Computed values

single CH₄ molecule on freestanding ML h-BN with one O-substituted nanopore (central N + 3 nearest neighbors removed, 6 edge atoms replaced) / RPBE-D3(0) on r2SCAN+rVV10 geometries (remark: r2SCAN+rVV10 missed its lab check on the few such cases measured) / Ead at the equilibrium physisorption distance (negative means bound) -0.141 eV
InGaZnO₄ (amorphous, quench rate = 3 K/ps), O atom (bonded to 1 In and 2 Ga; 2.85 Å from the defect) at an O vacancy (charge 0; the missing O was bonded to 2 In, 1 Ga and 1 Zn; nearest metals Zn at 1.5 Å, In at 1.9 Å, Ga at 2.1 Å, In at 3.0 Å and Ga at 3.6 Å) / r²SCAN (remark: not checked against measurements; a learned potential made the glass; includes a lasting rearrangement of the glass; with the core hole its sign may differ) / initial-state O 1s core-level binding energy shift relative to the O average in the defect-free film 0.40 eV / initial-state O 1s core-level binding energy shift relative to the same atom in the defect-free structure 0.19 eV
AlN(10-10), with one OH on each top Al and one H on each top N, band of the bend of OH bonded to Al (mixed with the Al-O stretch of OH bonded to Al; 6 modes per cell), 0.9 nm² cell / GGA-PBEsol / mean harmonic wavenumber weighted by IR intensity 851 cm^-1
gaseous GaCl2I⁻, doublet, anion of: dichloroiodogallium / ωB97X-D3(BJ) / vibrational zero-point energy 0.073 eV
CCC adsorbed on the Si-terminated (112) surface of tetragonal WSi₂ / rev-vdW-DF2 (remark: the surface itself rearranges) / shortest C–Si bond length between adsorbate and surface 1.78 Å / shortest C–W bond length between adsorbate and surface 2.33 Å / longest intra-adsorbate C-C bond length 1.36 Å
free-standing θ-Al₂O₃(001) slab (C2/m) with 6 cation layers, indexed with a = 11.8 Å, b = 2.9 Å, c = 5.6 Å, clean slab biaxially strained by -2% / one-shot HSE06 on r2SCAN+rVV10 orbitals and geometries (remark: not checked against measurements) / surface energy (mean of both faces, relative to the equally strained crystal) 2.19 J/m2 / energy relative to the bulk α (corundum, R-3c) phase without strain 447.9 meV per cation / energy of the equally strained crystal that it was cut from relative to the bulk α (corundum, R-3c) phase without strain 74.8 meV per cation
β-Si3N4(0001) with 6.0 NH2 and 6.0 NH per nm², band of the Hf-O stretch of O bonded to C and Hf (mixed with the torsion of NH2 bonded to Si; one mode per cell) at the reacting site after the step N-H* + Hf(MeCp)2Me(OMe) → N-Hf(MeCp)2(OMe)* + CH4, 1.5 nm² cell / r2SCAN+rVV10 (remark: the product may have lower forms; less sure, as it couples to atoms that were held) / band composition (share of the assigned motion) 60 %
Si(100)-(2×1) with H-Si-Si-H surface dimers (one H per dimer atom), reaction AsH3 → AsH2* + H* (opening one of the surface's Si-Si bonds), lateral cell area: 1.18 nm² / optB88-vdW//r2SCAN+rVV10 (remark: r2SCAN+rVV10 missed its lab check on barriers) / activation energy from the adsorbed state 1.74 eV / transition-state energy referenced to the reactants at infinite separation 1.47 eV
α-quartz SiO2 [P3221], Se on O's site, charge 0 / r²SCAN (remark: such values missed their lab check) / O 1s binding energy shift relative to defect-free bulk in the initial-state approximation (single atom 2.9 Å from the defect centre) -0.05 eV / O 1s binding energy shift relative to defect-free bulk in the initial-state approximation (single atom 3.0 Å from the defect centre) -0.05 eV / mean initial-state O 1s binding energy shift from the pristine crystal for 2 atoms at 3.1 Å from the defect centre, 3rd highest in value of 3 inequivalent sets there -0.04 eV / initial-state O 1s core-level binding energy shift relative to the pristine crystal for an atom 3.1 Å from the defect center (2nd highest value among 3 inequivalent site types at that distance) 0.03 eV / initial-state ΔEB(O 1s), defective minus perfect crystal, for a single atom 3.1 Å from the defect centre (highest signed value of 3 site types there) 0.09 eV / initial-state O 1s BE shift vs. pristine bulk (one atom at 3.2 Å from the defect center, lower-valued of 2 distinct environments there) -0.11 eV
OH-terminated m-HfO₂(1̄11) (terminal OH: 2.3 nm⁻², bridging OH: 2.3 nm⁻²), Cl atom (in Cl4Ta; bonded to Ta, and to Hf of the surface; Cl-Ta 2.44 Å, Cl-surface Hf 2.81 Å) of the adsorbed product of the step O-H* + TaCl5 → O-TaCl4* + HCl, coverage = 0.76/nm2 / r2SCAN on r2SCAN+rVV10 geometries (remark: the product may have lower forms) / net Bader charge of the chlorine atom in the ground state -0.62 e / q_Bader(Cl) with the core hole (hole charge included) 0.04 e / increase in the adsorbate's Bader electron population with the core hole (an overestimate of the charge transfer) 0.23
anatase polymorph of TiO₂ with 1 O-site vacancy and substitution of 2 Ti by B per 12 formula units, lowest-energy config. found, stress σ = 0, s.g. P1 / r2SCAN+rVV10 (remark: not checked against measurements) / mean distance between boron and its coordinating neighbours 1.374 Å / B effective coordination number 2.9 / mean distance between titanium and its coordinating neighbours 1.919 Å / Ti effective coordination number 5.4
pristine Ru(0001), reaction Hf(OiPr)4 → C12H27HfO4* + H* (by C-H scission; Hf(OiPr)4 = tetraisopropoxohafnium) at a full inhibitor layer of (dimethylamino)trimethylsilane (bound by SiMe3(NMe2) → SiC5H14N* + ½ H2; 1.9 per nm²), lateral cell area: 1.57 nm² / r2SCAN+rVV10 (remark: an unconfirmed saddle; the inhibitors move aside, over an unknown barrier) / transition-state C–H distance (reacting atoms) 1.53 Å / transition-state H–Ru distance (reacting atoms) 2.71 Å / transition-state C–Ru distance (reacting atoms) 2.29 Å